First-principles data

Q: What does r2SCAN give for BaZrO3 [Imma]?
A: The density is 6.18 g/cm³, the energy above competing phases is -52 meV/atom and the cohesive energy is 6.85 eV/atom.
Experimentally, BaZrO3 (cubic, Pm-3m) has a density of 6.26 g/cm³ (theoretical density).

Task: estimate the r2SCAN result for Na3TaO4 [C2/m].
Answer: density 4.54 g/cm³ and cohesive energy 5.30 eV/atom

Q: What does PBE give for Lu4NH4 [P-3m1]?
A: The density is 10.00 g/cm³, the energy above competing phases is 33 meV/atom, the cohesive energy is 4.25 eV/atom and the states at Fermi level is 0.18 per eV per atom.

Task: estimate the r2SCAN result for ThTaN3 [R3c].
Answer: density 11.39 g/cm³, energy above competing phases 12 meV/atom and cohesive energy 7.35 eV/atom

Q: What does r²SCAN+rVV10 give for Ca(SCN)2 [P42/nmc]?
A: The density is 2.05 g/cm³ and the cohesive energy is 5.22 eV/atom.

Q: What does optB86b-vdW give for demicheleite-(Br) (BiSBr)?
A: The density is 6.51 g/cm³ and the energy above competing phases is -34 meV/atom.
In experiments on it, the density is 6.83 g/cm³ (298 K, X-ray).

Q: What does r2SCAN give for Ca3Au4Zn2Ga5 [Immm]?
A: The density is 8.56 g/cm³, the energy above competing phases is 20 meV/atom, the cohesive energy is 3.21 eV/atom and the states at Fermi level is 0.42 per eV per atom.

Task: estimate the r2SCAN result for Tl4Al3Ge3O12Cl [P21].
Answer: density 5.30 g/cm³, energy above competing phases 23 meV/atom and cohesive energy 4.92 eV/atom

Q: What does r2SCAN give for NbBO4 [I4_1/a]?
A: The density is 5.68 g/cm³, the energy above competing phases is 196 meV/atom and the cohesive energy is 6.60 eV/atom.
As measured, NbBO4 (zircon type, I41/amd) has a density of 5.27 g/cm³ (X-ray density).

Task: estimate the r2SCAN result for ScPd3Be [Pm-3m].
Answer: density 8.15 g/cm³, energy above competing phases 219 meV/atom, cohesive energy 4.58 eV/atom and states at Fermi level 0.80 per eV per atom

Q: What does r2SCAN give for HoPd2Ge [Pnma]?
A: The density is 10.39 g/cm³, the energy above competing phases is -10 meV/atom and the states at Fermi level is 0.32 per eV per atom.

Task: estimate the r2SCAN result for Rb2HgTe2 [Ibam].
Answer: density 4.91 g/cm³, energy above competing phases -40 meV/atom and cohesive energy 2.22 eV/atom

Task: estimate the r²SCAN+rVV10 result for ZnSiSbAs [I2_12_12_1].
Answer: density 5.00 g/cm³ and cohesive energy 3.19 eV/atom

Q: What does r²SCAN+rVV10 give for BiSc2O2 [I4/mmm]?
A: The density is 6.50 g/cm³, the energy above competing phases is 13 meV/atom, the cohesive energy is 6.16 eV/atom and the states at Fermi level is 0.11 per eV per atom.

Q: What does r²SCAN+rVV10 give for KBaGe6 [P-6m2]?
A: The density is 4.99 g/cm³, the energy above competing phases is 112 meV/atom, the cohesive energy is 3.64 eV/atom and the states at Fermi level is 0.26 per eV per atom.

Task: estimate the PBE result for Pt2Cd2TlIn [P-4m2].
Answer: density 11.25 g/cm³, energy above competing phases 71 meV/atom, cohesive energy 3.07 eV/atom and states at Fermi level 0.43 per eV per atom

Task: estimate the r²SCAN+U result for NiMnF6 [R-3].
Answer: density 4.12 g/cm³ and energy above competing phases -75 meV/atom

Task: estimate the PBE result for Nb2RuH2 [I4/mmm].
Answer: density 8.92 g/cm³, energy above competing phases 45 meV/atom, cohesive energy 5.23 eV/atom and states at Fermi level 0.87 per eV per atom

Task: estimate the r2SCAN result for RuPdP6 [C2/m].
Answer: density 4.96 g/cm³, cohesive energy 4.31 eV/atom and states at Fermi level 0.066 per eV per atom

Q: What does r2SCAN give for Ti2CN [R-3m]?
A: The density is 5.16 g/cm³, the cohesive energy is 6.94 eV/atom and the states at Fermi level is 0.33 per eV per atom.

Q: What does r²SCAN+rVV10 give for KZnSb [P63/mmc]?
A: The density is 4.12 g/cm³, the energy above competing phases is -99 meV/atom and the cohesive energy is 2.30 eV/atom.

Q: What does r2SCAN give for Nb2WHTe6 [Cm]?
A: The density is 7.41 g/cm³, the energy above competing phases is 9 meV/atom and the cohesive energy is 4.08 eV/atom.

Q: What does r2SCAN give for YIrP [I4_1md]?
A: The density is 9.26 g/cm³, the energy above competing phases is 11 meV/atom, the cohesive energy is 6.22 eV/atom and the states at Fermi level is 0.45 per eV per atom.

Q: What does rVV10 give for Ga2ZrCl6 [R-3]?
A: The density is 3.04 g/cm³.